Calculated properties

Task: estimate the r2SCAN result for Ag2F4Sr (Cmmm).
Answer: heat of formation -2.4 eV/atom

Q: What does r2SCAN give for FeRbS4U2 (Cmcm)?
A: The heat of formation is -1.5 eV/atom.

Task: estimate the r2SCAN result for SrPd2Ag3 (P6/mmm).
Answer: heat of formation -0.3 eV/atom

Q: What does r2SCAN give for Cu5MnSn2 (P4/mmm)?
A: The heat of formation is 0.0 eV/atom.

Q: What does r2SCAN give for Ir2MnRh (P4/mmm)?
A: The heat of formation is -0.2 eV/atom.

Task: estimate the r2SCAN result for Au4Ga3GeY2 (P-4m2).
Answer: heat of formation -0.6 eV/atom

Q: What does r2SCAN give for MnPRu (Amm2)?
A: The heat of formation is -0.4 eV/atom.

Task: estimate the r2SCAN result for Ga3Ni12W (P4/mmm).
Answer: heat of formation -0.2 eV/atom

Q: What does r²SCAN+rVV10 give for CaTb2Te4 (P2/m)?
A: The heat of formation is -1.7 eV/atom.

Q: What does r2SCAN give for Na2PdF5 (C2/m)?
A: The heat of formation is -2.3 eV/atom.

Task: estimate the r2SCAN result for Pr4Si2O7Se3 (I41/amd).
Answer: heat of formation -3.1 eV/atom

Q: What does r2SCAN give for Au8Ba3Ga3 (C2/m)?
A: The heat of formation is -0.6 eV/atom.

Q: What does r2SCAN give for CsLaW2O8 (C2/c)?
A: The heat of formation is -2.8 eV/atom.

Q: What does r2SCAN give for cerium disulfide (Pnma)?
A: The heat of formation is -2.1 eV/atom.
In the lab, CeS2 (phase not stated) shows a formation enthalpy of -153.9 kcal/mol, or -2.225 eV/atom (298 K).

Task: estimate the r2SCAN result for AlGe4La2Pd3 (P-4m2).
Answer: heat of formation -0.8 eV/atom

Q: What does r²SCAN+U give for manaksite (KMnNaO10Si4)?
A: The heat of formation is -2.9 eV/atom.

Q: What does r2SCAN give for YRu2BC (Cmcm)?
A: The heat of formation is -0.4 eV/atom.

Q: What does r2SCAN give for MgMnPt2 (P4/mmm)?
A: The heat of formation is -0.8 eV/atom.

Q: What does r2SCAN give for Au2InMg3 (P4/mmm)?
A: The heat of formation is -0.5 eV/atom.

Q: What does r²SCAN+rVV10 give for NiSbSe4 (P2/m)?
A: The heat of formation is -0.2 eV/atom.

Q: What does r2SCAN give for CaLa4Zn (P4/mmm)?
A: The heat of formation is -0.1 eV/atom.

Q: What does r²SCAN+rVV10 give for Au2PdTe6 (P-31m)?
A: The heat of formation is -0.2 eV/atom.

Task: estimate the r²SCAN+U result for AcNbO6V (C2).
Answer: heat of formation -3.2 eV/atom

Task: estimate the r²SCAN+U result for O4WY (Cmmm).
Answer: heat of formation -2.9 eV/atom

Task: estimate the r2SCAN result for Cu4Ge3SnSr2 (P-4m2).
Answer: heat of formation -0.3 eV/atom

Task: estimate the r²SCAN+rVV10 result for Br8Cs6Zn (R-3).
Answer: heat of formation -1.8 eV/atom

Q: What does r2SCAN give for NbNiP8 (P-31c)?
A: The heat of formation is -0.4 eV/atom.

Q: What does r2SCAN give for LiAg4F7 (P1)?
A: The heat of formation is -1.6 eV/atom.

Q: What does r2SCAN give for Fe6NiPt12 (R-3)?
A: The heat of formation is -0.3 eV/atom.

Q: What does r²SCAN+U give for Ca4Mn3O10Ti (P1)?
A: The heat of formation is -2.8 eV/atom.

Q: What does r²SCAN+U give for FeNaO4Rb2 (C2)?
A: The heat of formation is -1.5 eV/atom.

Q: What does r2SCAN give for Ga3GeRhY (I4mm)?
A: The heat of formation is -0.7 eV/atom.